S_Cu at the Al-terminated θ-CuAl2(001)/N-terminated WC-type TaN(0001) coincidence interface, most energetically favourable site, 1 impurity atom per 1.08 nm², cell matching 3:15, misorientation 15°, strain on TaN 0.1%/-3.7% | r2SCAN (remark: an idealized interface, with no sites tried inside the TaN) | shortest S-Cu distance from the solute: 2.29 Å | shortest S-Al distance from the solute: 2.36 Å | shortest S-N distance from the solute: 3.00 Å | Voronoi volume of the S solute: 17.3 Å³